| Crystal | System | Functional | Remark | Binding energy (positive if bound) relative to interstitial H 5.3 Å into the amorphous SiO2 (Fermi level at the VBM of Si) [eV] | Binding energy (positive if bound) relative to interstitial H 5.3 Å into the amorphous SiO2 (Fermi level at mid-gap of Si) [eV] | Binding energy (positive if bound) relative to interstitial H 5.3 Å into the amorphous SiO2 (Fermi level at the CBM of Si) [eV] |
|---|---|---|---|---|---|---|
| Si dangling bond (backed by three O) with added H near the interface of SiO2 on Si(111) | d_int = 4.8 Å (in a-SiO2, from interface #2) | HSE06 | one site in one model; a lower structure may be missing; this method missed its lab check | 2.88 | 3.46 | 4.00 |